formula, space group, case, functional, remark, result
SnNb3S6, "P6_322, no. 182", CB electrons, r²SCAN + SOC, "The undoped crystal's own electrons and holes change the coefficient by 10 μV/K or more up to 10²¹ per cm³ at 300 K, up to 10²¹ at 600 K and up to 10²¹ at 900 K, and the second set's often at heavier doping and lower temperature too. Those values, of which some even have their sign reversed, hang on the overlap, and on giving electrons and holes the same relaxation time. r2SCAN can close a real gap. HSE06 gives these bands no gap", Seebeck coefficient at 600 K (doping 1e+18 per cm³) 28 μV/K; Seebeck coefficient at 600 K (doping 1e+19 per cm³) 28 μV/K; Seebeck coefficient at 600 K (doping 1e+20 per cm³) 29 μV/K; Seebeck coefficient at 600 K (doping 1e+21 per cm³) 36 μV/K
Ca4SbPO, I4mm, -, r2SCAN, signs depend on the cell's orientation, ions' part of the Pockels coefficient (r13) 1.36 pm/V; ions' part of the Pockels coefficient (r33) -0.03 pm/V; ions' part of the Pockels coefficient (r51) 0.00 pm/V